{"formula": "diamond cubic Si", "case": "B-Zn pair (BSi–ZnSi), M_tot = 0 μ_B at q = -1, M_tot = 1 μ_B at q = -2", "xc": "HISS", "remark": "the pair isn't bound at some charges; such values missed their lab check", "vertical emission energy if radiative (electron capture at charge -1) [eV]": 0.06, "vertical photoionization energy (electron release from charge -2) [eV]": 0.70, "vertical emission energy if radiative (hole capture at charge -2) [eV]": 0.72, "vertical photoionization energy (hole release from charge -1) [eV]": 1.36}